DFT results

The Ti$_{\mathrm{Hf}}$–N$_{\mathrm{i}}$ complex in monoclinic hafnium dioxide (charge +3, C1 symmetry, local vibrational mode: the 2nd highest of 2) was studied in RPBE at r²SCAN's lattice (remark: its lab check passed, but had no case like this; the structure may be metastable in r2SCAN; may lie within the host's longitudinal optical band), where its harmonic vibrational frequency (96-site supercell) equals 834 cm^-1.

Within HSE06+rVV10 on r²SCAN+rVV10 geometries, one Mo atom on free-standing pristine monolayer 1T-PtSe2 (remark: not checked against measurements) is found to have a penetration barrier through the sheet from the most stable site of 2.07 eV.

TiBr(ads) + H(ads) → Ti(ads) + HBr(ads) on Al-terminated Al$_3$Ti(110) was studied in harmonic transition-state theory on optB88-vdW//rev-vdW-DF2 (remark: the same calculation in rev-vdW-DF2 missed its lab check on barriers; the program warned about an electronic state; a lower minimum lies just before the saddle; the saddle is mainly another motion than the bond's breaking), where its log10 of the forward reaction rate per site in s⁻¹ at unit coverages and 200 °C equals -12.4, its log10 of the forward reaction rate per site in s⁻¹ at unit coverages and 300 °C equals -7.8 and its log10 of the forward reaction rate per site in s⁻¹ at unit coverages and 400 °C equals -4.5.

substitutional P at the Co site 4.1 Å below the Al/Co-terminated CoAl(110) surface was studied in BEEF-vdW on rescaled rev-vdW-DF2 geometries (remark: the same calculation in rev-vdW-DF2 missed its lab check on pure metals), where its E$_f$(P_Co) vs. PH$_3$(g) − 3/2 H$_2$(g) and FM solid Co equals 2.25 eV.

The reaction SiH3CH3(g) → SiH2CH3* + H* (dissociative adsorption) at the two atoms of one dimer (bare Si and bare Si) on clean silicon (001) 2×1 surface with one germanium atom in the nearest like top-layer site not bonded to the site (2.36 nm² supercell) was studied in rev-vdW-DF2//r²SCAN+rVV10 (remark: not checked against measurements), where its pre-reaction adsorption energy, negative when bound equals -0.59 eV and its reaction energy with the separated reactants as the zero of energy, to the product equals -2.10 eV.

Antisite–interstitial pair (Si_Co + Co_i) in cobalt monosilicide (P2$_1$3, no. 198) (energetically most favorable configuration among those sampled) was studied in RPBE + dilute-defect thermodynamics with r²SCAN vibrations (remark: not checked against measurements; the vibrations' electronic state is unsure), where its lg c$_d$ at thermal equilibrium, 400 °C, stoichiometric material, c$_d$ per lattice site equals -39.2, its log10 of the equilibrium defect site fraction (per lattice site) at 400 °C, 0.2 at.% Co excess equals -42.0 and its log10 of the equilibrium defect site fraction (per lattice site) at 400 °C, 0.2 at.% Si excess equals -33.7.

Within HSE06 (partly with r²SCAN force constants) + T-matrix and Boltzmann transport, F$_{\mathrm{i}}$ in zinc-blende indium monophosphide (F$\bar{4}$3m, no. 216) (net charge -1 per defect, number density 1 x 10^20/cm^3, scattering by free charge carriers excluded) (remark: the same calculation in r2SCAN missed its lab check on dopants that give free carriers; the defect's scattering is probably a little low) is found to have a loss of lattice thermal conductivity (LTC) at room temperature of 45 % and an added lattice thermal resistivity Δ(1/κ$_L$) at room temperature of 12 m K/kW.

An O atom (bonded to 2 In and 1 Ga; to 2 In and 2 Ga without the defect; 2.04 Å from the defect) at an O vacancy (charge +2; the missing O was bonded to 2 In, 1 Ga and 1 Zn; nearest metals Zn at 2.0 Å, In at 2.3 Å, In at 2.4 Å, Ga at 2.5 Å and Ga at 2.7 Å) in amorphous indium gallium zinc oxide with an atomic ratio of In:Ga:Zn = 4:2:3 was studied in HSE06 on r²SCAN geometries (remark: such values missed their lab check; a learned potential made the glass), where its C_Q(¹⁷O) equals 5.28 MHz.

Within RPBE//r²SCAN+rVV10, Ru(0001), with a quarter layer of O in hcp hollows (2×2) (1.01 nm² supercell) is found to have a work function of 5.00 eV.

Within r²SCAN + a Boltzmann size-effect model, Heusler SnCuRh$_2$ (Fm$\bar{3}$m, no. 225) (monocrystalline with (111) top facet, current flow in the plane of that facet and normal to [10$\bar{1}$], zero surface specularity) (remark: not checked against measurements; its bulk resistivity comes from a calculation that missed its lab check) is found to have a film resistivity ρ at t = 5 nm, T = 295 K of 17.9 μΩ·cm, a film resistivity ρ at t = 10 nm, T = 295 K of 11.6 μΩ·cm and a film resistivity ρ at t = 20 nm, T = 295 K of 8.10 μΩ·cm.

MoOBr$_2$_ads on molybdenum (321) was studied in RPBE//rev-vdW-DF2 (remark: the same calculation in rev-vdW-DF2 missed its lab check; a pose with a barely broken bond is lower; some starts fell apart, so it may be short-lived), where its surface binding energy of the adsorbate, E$_b$ (negative if bound) equals -4.54 eV and its formation energy relative to Mo(s), HBr(g), H$_2$O(g) and H$_2$(g) equals -4.13 eV.

A surface Al atom (bonded to 3 O, and to I of the adsorbate; 0.6 Å above the adsorbate-free surface's top heavy atom; one of 2 alike) beside reacted SiH2I2 (split into SiH (on O), H (on Al) and 2 × I (on Al)) on pristine α-Al$_2$O$_3$(0001) (0.73 nm⁻² coverage) was studied in r²SCAN+rVV10 (remark: other products may be lower), where its shortest Al–O bond length equals 1.72 angstrom, its Al-O bond length (max) equals 1.86 angstrom and its bond length between surface Al and adsorbate I equals 2.50 angstrom.

Within B3LYP-D4/C-PCM, the first intermediate in the aqueous cleavage of the Si-O bond of Si(OSiH3)(OH)2-OSiH3 (a cluster model of SiO2) by water (helped by H3PO4) (3 further explicit waters, etchant at 1 mol/L, associative path; at this point: adduct) is found to have an internuclear distance of the scissile Si–O bond to the leaving group of 1.701 angstrom.

Within PW6B95-D3(BJ)//ωB97X-D3(BJ), the reactant complex of the gas-phase abstraction Ni(tmeda)Cl2 + OH → Ni(CH3N(CH3)CH2CHN(CH3)CH3)Cl2 + H2O (doublet; tmeda: tetramethylethylenediamine) (remark: not checked against measurements; spin-contaminated) is found to have an enthalpy relative to the separated reactants at 298 K of -108.2 kJ mol⁻¹.

Within RPBE on rescaled rev-vdW-DF2 geometries, outward diffusion of C at the Pd(111) surface (1.7 C atoms/nm², from its most stable site 2.15 to 4.3 Å deep to that up to 2.15 Å deep) is found to have an overall activation barrier E$_a$ (not ZPE-corrected) of 1.30 eV.

Within PBEsol, the Σ5 (210)[001] symmetric tilt grain boundary in fluorite NiSi2 (remark: not checked against measurements; a lower structure may exist; the cut leaves faces that lie above the crystal's plain ones) is found to have a W$_{sep}$ of 2.41 J/m².

A Si atom (bonded to 3 O at 1.63 to 1.64 Å and 1 N at 1.70 Å; bonded to the added N; 5.7 Å into the amorphous SiO2 from the interface) at an O vacancy with added NH (charge 0; 6.3 Å into the amorphous SiO2 from the interface) in a stack of amorphous SiO2 on amorphous InGaZnO4 (model 2) was studied in PBEsol ΔSCF on HSE06 geometries (remark: atoms' shifts narrowly missed their lab check; one small model of the interface; the frozen core made Si's shifts 12% too large in test molecules), where its change in the same atom's Si 2p binding energy on introducing the defect equals -0.37 eV, its Si 2p ΔBE, initial-state part (with defect minus without, same atom) equals -0.26 eV and its final-state (screening) contribution to the Si 2p binding energy shift relative to the same atom in the defect-free structure equals -0.11 eV.

oxygen vacancy in amorphous indium–gallium–zinc oxide (In:Ga:Zn atomic ratio 1:4:1) (174-atom model no. 7) was studied in r²SCAN + transition-state theory (remark: a learned potential made the glass; not checked against measurements), where its lg(D / cm² s⁻¹) at 100 °C, Fermi level at E$_C$, with trapping at charge 0 equals -23.5, its lg(D / cm² s⁻¹) at 200 °C, Fermi level at E$_C$, with trapping at charge 0 equals -19.1, its lg(D / cm² s⁻¹) at 300 °C, Fermi level at E$_C$, with trapping at charge 0 equals -16.2 and its lg(D / cm² s⁻¹) at 400 °C, Fermi level at E$_C$, with trapping at charge 0 equals -14.2.

Within r²SCAN on r²SCAN+rVV10 geometries, a surface Co atom (bonded to 9 Co, and to S of the adsorbate; 0.1 Å above the adsorbate-free surface's top heavy atom; one of 2 alike) beside reacted BuSH (split into C4H9S (on Co) and H (on Co)) on bare Co(0001) surface (1.19 nm⁻² coverage) (remark: other products may be lower) is found to have a Co Bader charge (ground state) of 0.09 e, a Bader atomic charge q(Co) in the core-hole final state, hole charge counted of -0.03 e, a ground-state local spin moment of Co of 1.78 μB and a Co atomic spin moment (core-hole state) of 0.49 μB.

Within detailed balance with unit sticking on optB88-vdW//rev-vdW-DF2, WO$_2$Cl(ads) on Si-terminated WSi$_2$(112), tetragonal phase (remark: the same calculation in rev-vdW-DF2 missed its lab check on binding energies) is found to have a log10 of the desorption rate constant in s⁻¹ at 200 °C of -30.5, a log10 of the desorption rate constant in s⁻¹ at 300 °C of -21.9 and a log10 of the desorption rate constant in s⁻¹ at 400 °C of -15.9.

Within r²SCAN+rVV10, a short-circuited capacitor of tetragonal P4mm BaTiO$_3$(001) with Rh-terminated RhAl(001) electrodes (16 cation planes thick, ending in TiO2 below and BaO above, CsCl-type RhAl strained to fit the film, abrupt single-domain model, polarized toward the top interface, reached by spontaneous reversal from the opposite polarity) (remark: not checked against measurements; the electrode is strained by up to 5.7%) is found to have an E$_⊥$ in the film (normal to the film plane, negative if opposing P) of 0.5 MV/cm.

Within r²SCAN+rVV10//rev-vdW-DF2, the reaction Rh(acac)3* + O* → Rh(acac)2* + CH3C(O)2CHC(CH3)O* on Rh(111) (acac: acetylacetonate) (remark: this method puts whole depositions too far uphill; the slab's lower magnetic state isn't used) is found to have a reaction energy for separately adsorbed reactants and products of -0.56 eV.

Sr$_{\mathrm{Sn}}$ in inverse spinel dizinc stannate (P4$_1$22, no. 91) was studied in r2SCAN (remark: this charge state isn't settled), where its Bader charge on Sr for defect charge state q = +1 equals 1.58 e.

Within transition-state theory on optB88-vdW//r²SCAN+rVV10, the reaction [C2H3O2]* + MoO2Cl2 → Cl* + [C2H3O2]MoO2Cl at a full inhibitor layer of acetic acid (bound by AcOH + OH* → C2H3O2* + H2O; 3.4 per nm²), less one molecule per cell, on amorphous SiO$_2$ surface bearing 4.1 OH groups per nm² (surface cell area 1.45 nm², p = 10 Pa) (remark: not checked against measurements; one patch of a glass that a learned potential made; the slab has a lower form; with estimated vibrations) is found to have a log10 of the net rate per site in s⁻¹ at 250 °C, ignoring competing reactions of -6.5, a log10 of the net rate per site in s⁻¹ at 400 °C, ignoring competing reactions of -5.1 and a log10 of the net rate per site in s⁻¹ at 550 °C, ignoring competing reactions of -4.3.